Compound  Space group  System  Method  Remark  Result  experiment
hafnium titanium nitride HfTi2N3  P-1  neutral interstitial H atom, 24-atom cell  r2SCAN meta-GGA  -  average DOS within approximately ±0.4 eV of the Fermi level 0.384 states/eV per atom  -
calcium magnesium zinc oxide CaMg6ZnO8  P4/mmm  neutral Mg vacancy defect (site 3 of 3), 32-atom cell  HLE17  doubtful  total spin magnetic moment of the cell 2 μB  -
intermetallic ZrFe4Au  F-43m  -  r2SCAN meta-GGA  -  total spin magnetic moment of the cell 36.84 μB; largest single-site spin moment (m_max) 2.653 μB  -
Cd5SSe4  I-4  neutral Cd vacancy defect (next to 1 S and 3 Se), 30-atom cell  PBE0  doubtful: the moment doesn't fit the electron count, so bands are partly filled on this k-mesh  calculated largest gap near E_F 1.363 eV; calculated E_gap (HOMO-LUMO) 0.000 eV; total spin magnetic moment of the cell 1.75 μB; largest single-site spin moment (m_max) 0.430 μB  -
AgSn  I4/m  (100) surface, 5.3 Å film  HSE06 hybrid DFT  -  calculated VBM–CBM gap 0.00 eV  -
intermetallic Sr2AuZn4Al3  P-4m2  neutral Al vacancy defect (4-fold site), 40-atom cell  r2SCAN meta-GGA  -  average outward breathing displacement of the defect's nearest neighbours -0.047 Å; max. displacement of host atoms 0.114 Å  -
intermetallic RhPd7  Fm-3m  neutral Pd vacancy defect (next to 12 Pd), 32-atom cell, Rh-rich  HSE06 hybrid DFT  doubtful: it includes the strain energy of another functional's geometry  formation energy 1.26 eV  -
intermetallic Sr2PdAg3Zn4  P-4m2  -  HSE06 hybrid DFT  -  K_0 54 GPa  -
L12 MnPt3 (311)  Pm-3m  4.7 Å film  HSE06 hybrid DFT  doubtful  workfunction 5.34 eV  -
intermetallic ScGaAl (001)  Pnma  7.9 Å film  PET-MAD-S 1.6 (machine-learned potential)  -  surface energy γ 1.38 J m-2  -
Hg3Zn3Se4Te2  Cm  neutral Te vacancy defect (next to 2 Hg and 2 Zn), 36-atom cell, from the pure elements  r2SCAN meta-GGA  -  formation energy 1.40 eV  -
barium tantalum oxide Ba2TaO4  I4/mmm  (001) surface plane, 13.3 Å film  HSE06 hybrid DFT  -  calculated VBM–CBM gap 0.00 eV  -
magnesium mercury zinc selenide Mg2HgZnSe4  I-4  -  HSE06 hybrid DFT  -  directional harmonic mean hole mass ⟨1/m_h*⟩⁻¹ 0.390 m_e; excess enthalpy over a mechanical mixture of I-42m Hg3ZnSe4 and I-42m Mg3ZnSe4 1.854 meV atom⁻¹  -
fcc lanthanum metal  Fm-3m  -  r2SCAN meta-GGA  -  average DOS within approximately ±0.4 eV of the Fermi level 1.581 states/eV per atom; G_VRH 11.82 GPa; Hill-averaged Young's modulus 30.31 GPa; stiffness matrix element C11 32.26 GPa; stiffness matrix element C12 18.58 GPa; stiffness matrix element C44 17.05 GPa  C11 = 34.5 GPa (fcc, single crystal, 298 K, metastable fcc phase), C12 = 20.4 GPa (fcc, single crystal, 298 K, metastable fcc phase), C44 = 18 GPa (fcc, single crystal, 298 K, metastable fcc phase); La (dhcp, P63/mmc): shear modulus = 14.9 GPa; La (α, dhcp, P63/mmc): Young's modulus = 36.6 GPa
PdTl2Br2Cl4 (100)  I4/mmm  10.4 Å film  DFT (PBEsol)  -  electron affinity χ 6.11 eV  -
GaAl5P2As4  P3m1  neutral Al vacancy defect (site 4 of 5), 48-atom cell  HSE06 hybrid DFT  doubtful: the moment doesn't fit the electron count, so bands are partly filled on this k-mesh  calculated largest gap near E_F 0.980 eV; calculated E_gap (HOMO-LUMO) 0.000 eV; total spin magnetic moment of the cell 1.5 μB; largest single-site spin moment (m_max) 0.293 μB  -
intermetallic FeCo2PtNi4  P4/mmm  -  PBEsol+DMFT  -  maximum dynamically screened moment of a d shell in the paramagnetic state 2.560 μB; largest instantaneous d-shell moment m_inst 2.788 μB  -
scotlandite (lead sulphite)  -  -  HSE06@PBE  -  calculated VBM–CBM gap 4.36 eV  -
intermetallic Ag4CuIn3  P3m1  neutral Ag vacancy defect (site 3 of 4), 32-atom cell  r2SCAN meta-GGA  doubtful: the cells may differ in a second way, such as a distortion that only some of them made, so their differences needn't come from the stated change  max. displacement of host atoms 0.376 Å  -
NaHF2  Pnnm  neutral Na vacancy, 32-atom cell  DFT-LDA  -  total spin magnetic moment of the cell 1 μB; largest single-site spin moment (m_max) 0.134 μB  -
cadmium mercury telluride Cd2HgTe3  Cm  neutral Cd vacancy defect (site 2 of 4), 36-atom cell, from the pure elements  HSE06 hybrid DFT  doubtful: it includes the strain energy of another functional's geometry  formation energy 3.25 eV  -
Zr8Au  I4/mmm  (110) surface, 13.5 Å film  r²SCAN+SOC  -  calculated VBM–CBM gap 0.00 eV  -
CsAgRuBr3Cl3  P1  -  DFT (PBEsol)  -  net spin moment 0.22 Bohr magnetons per atom  -
intermetallic TiTa2W2Mo4 (001)  C2/m  13.4 Å film  vdW-DF3-opt2  -  average DOS within approximately ±0.2 eV of the Fermi level 0.686 states/eV per atom  -
intermetallic Ca3Co4Ga2 (010)  C2/m  6.1 Å film  r2SCAN meta-GGA  -  net spin moment 0.58 Bohr magnetons per atom  -
ruthenium aluminum antimonide Ru4Al7Sb  P-1  close pair  HSE06 hybrid DFT  -  calculated E_gap (HOMO-LUMO) 0.000 eV  -
intermetallic CoNi2Sn4  R-3m  Al on the Ni site, 12.5% Al  HISS  -  average DOS within approximately ±0.4 eV of the Fermi level 0.317 states/eV per atom  -
indium gallium aluminum nitride In2Ga2AlN5  Cm  neutral interstitial N, 30-atom cell, from the pure elements  r2SCAN meta-GGA  -  formation energy 3.85 eV  -
intermetallic Pt2Al3  P-3m1  vanadium on the Al site (11-fold site), 1 in 27  mBEEF  -  average DOS within approximately ±0.4 eV of the Fermi level 0.213 states/eV per atom; spin polarization ratio near the Fermi energy 11.47 %; total spin magnetic moment of the cell 2.106 μB; largest single-site spin moment (m_max) 2.009 μB  -
silver copper bismuth fluoride AgCu2BiF8  I422  -  HSE06 hybrid DFT  -  calculated E_gap (HOMO-LUMO) 3.662 eV; largest single-site spin moment (m_max) 0.823 μB  -
wadsleyite (dimagnesium silicate)  Imma  Pb on the Si site, 1 in 8  DD-r²SCANH  -  calculated largest gap near E_F 6.046 eV; calculated E_gap (HOMO-LUMO) 6.046 eV  undoped Mg2SiO4 (forsterite, Pnma): band gap = 8.4 eV (single crystal)
SrPtPoO6 (11-20)  P312  10.8 Å film  r2SCAN meta-GGA  doubtful: the cell isn't fully relaxed  ionization energy 5.99 eV  -